{"compound": "CaPb3", "space_group": "Pm-3m", "method": "r²SCAN", "magnetic moment [μB per atom]": 0.00}
{"compound": "ordered Ba0.5Sr0.5I2(101) surface", "space_group": "P212121", "method": "r2SCAN+rVV10", "remark": "perhaps lowered by a distortion", "surface energy [J/m²]": 0.27}
{"compound": "Ga6InNi8Ti", "space_group": "P4/mmm", "method": "r2SCAN+rVV10", "formation energy [eV per atom]": -0.37}
{"compound": "In13NaNi6", "space_group": "I-4m2", "method": "r²SCAN", "bulk modulus [GPa]": 81}
{"compound": "Nb2S4SnTl", "space_group": "P-6m2", "method": "r2SCAN+rVV10", "magnetic moment [μB per atom]": 0.00}
{"compound": "BaCoGa6", "space_group": "P4/mmm", "method": "GGA-PBEsol", "bulk modulus [GPa]": 75}
{"compound": "CuPd4Sn5Zr5", "space_group": "Imm2", "system": "neutral Zr vacancy, Zr-rich growth conditions", "method": "r²SCAN", "formation energy [eV]": 0.60}
{"compound": "CoSiZr(210) surface", "space_group": "Pnma", "method": "r²SCAN", "surface energy [J/m²]": 2.17}
{"compound": "NiRhTa6(221) surface", "space_group": "Pm-3", "system": "spin-paired calculation", "method": "r²SCAN", "surface energy [J/m²]": 2.89}
{"compound": "Ga2MgN4Sn(102) surface", "space_group": "P-421c", "method": "r²SCAN", "surface energy [J/m²]": 2.25}
{"compound": "Ag16In15CmSe16S16", "space_group": "P2", "method": "r2SCAN+rVV10", "remark": "the magnetic order is undecided", "largest atomic moment [μB]": 6.65, "magnetisation [T]": 0.05, "lead of parallel spins over the best other order [meV per magnetic atom]": 0.0}
{"compound": "CaGeMnO4", "space_group": "P21/c", "method": "r2SCAN+U", "calculated band gap [eV]": 2.27}
{"compound": "OSiTe", "space_group": "P21/c", "method": "r2SCAN+rVV10", "formation energy [eV per atom]": -1.42}
{"compound": "AsIn3Se6", "space_group": "P-1", "system": "element: In", "method": "r²SCAN", "mean screening shift of In 3d5/2 [eV]": 0.73}
{"compound": "F4RbV", "space_group": "P-62m", "method": "r2SCAN+U", "largest atomic moment [μB]": 1.48, "magnetisation [T]": 0.00, "lead of parallel spins over the best other order [meV per magnetic atom]": -20}
{"compound": "MgZnTe2", "space_group": "I-42d", "method": "r²SCAN", "electronic permittivity by r2SCAN": 6.21}
{"compound": "N4ScZr3(100) surface", "space_group": "Pm-3m", "method": "r²SCAN", "adsorption energy of H by r2SCAN [eV]": -0.37, "adsorption energy of OH by r2SCAN [eV]": -1.87, "adsorption energy of H less that of OH by r2SCAN [eV]": 1.50}
{"compound": "LiOs4Ta3(212) surface", "space_group": "I41/amd", "method": "r²SCAN", "surface energy [J/m²]": 3.31}
{"compound": "Ag3Al2O12V3", "space_group": "Ia-3d", "method": "HSE", "calculated band gap [eV]": 3.44}
{"compound": "Fe2Si2Sm", "space_group": "I4/mmm", "method": "GGA-PBEsol", "volume [Å³ per atom]": 14.9}
{"compound": "Mg2ZnSeS2", "space_group": "Cmc21", "method": "HSE", "calculated band gap [eV]": 3.78}
{"compound": "SrMg2AlN3", "space_group": "Pnnm", "method": "a fit to the RPA's screening (on r2SCAN's bands)", "inverse range of the screening [Å⁻¹]": 1.32}
{"compound": "Bi11CGdO30S5", "space_group": "P1", "method": "HSE", "calculated least direct gap [eV]": 3.79}
{"compound": "Ba3Cl2In2O5", "space_group": "I4/mmm", "method": "HSE", "calculated band gap [eV]": 3.01}
{"compound": "AlCoMo4Ti2(11-23) surface", "space_group": "R-3m", "method": "r²SCAN", "work function [eV]": 4.17}
{"compound": "I19IrLi2O14Y14", "space_group": "P-1", "method": "r²SCAN", "density [g/cm³]": 5.16, "energy above competing phases [meV/atom]": 52, "cohesive energy [eV/atom]": 5.24}
{"compound": "SmGaO3", "space_group": "R-3c", "method": "r²SCAN", "remark": "4f levels left out", "calculated band gap [eV]": 4.82}
{"compound": "Cs2BaSiO4", "space_group": "Cmce", "method": "r²SCAN", "density [g/cm³]": 4.96, "energy above competing phases [meV/atom]": 11, "cohesive energy [eV/atom]": 5.06}
{"compound": "B6TaTi2(01-12) surface", "space_group": "R-3m", "method": "r²SCAN", "work function [eV]": 4.42}
{"compound": "Ge2N8SiTiZn4", "space_group": "P2", "method": "r²SCAN", "formation energy [eV per atom]": -0.65}
{"compound": "B2 PdAl", "space_group": "Pm-3m", "system": "neutral Pd vacancy", "method": "r2SCAN with the RPA's correction", "energy of a vacancy of Pd with the RPA's correction [eV]": 1.66}
{"compound": "Co2Sb2ScTa", "space_group": "I-42d", "method": "r²SCAN", "shear modulus [GPa]": 89, "Young's modulus [GPa]": 222}